Calculated properties

formula  symmetry  case  measured  functional  remark  result
AlCuO<sub>6</sub>Sn<sub>2</sub>  R3  cadmium substitutional on aluminum (Cd<sub>Al</sub>), 1 in every 4 substituted  -  PET-OMAD-S (machine-learned potential)  -  substitutional energy 4.49 eV
Si<sub>2</sub>TiZr  -  (100) surface slab, approximately 7 Å thick, indexed in the ordered unit cell, with Hf on the outermost Ti sites  -  PBEsol  -  mean nearest-neighbor separation 2.509 Å; vertical height h between the lowest and highest atoms 5.748 Å; distance from a substituted site to the nearest host atom in the film 2.591 Å
L12 Fe<sub>3</sub>Ni  -  -  -  PBEsol  -  V/N 10.6 Å^3/atom
MoReS<sub>4</sub>  Pm  two-dimensional crystal, 1-layer-thick film  -  PBE+D3(BJ)  -  cleavage energy E<sub>cl</sub> 0.58 J/m^2
Ge<sub>3</sub>SiTi<sub>2</sub>  C2  (100) surface plane, slab thickness = 4.3 Å  -  r2SCAN  -  E<sub>vac</sub> − E<sub>F</sub> 4.56 eV
C<sub>3</sub>Ta<sub>2</sub>Zr  P-3m1  (10-10) surface plane, slab thickness = 8.3 Å  -  PBE  -  E<sub>vac</sub> − E<sub>F</sub> 4.44 eV
Ge<sub>2</sub>SSe  P2<sub>1</sub>/m  -  -  LDA  -  V/N 20.4 Å^3/atom
wurtzite ZnTe  P63mc  (11-20) surface, 6.5 Å film  ZnTe (F-43m): surface energy = 0.56 J/m² ((110) face, fracture energy, fracture experiments)  WC  doubtful: it includes the strain energy of another functional's geometry  surface energy per unit area 0.30 J/m^2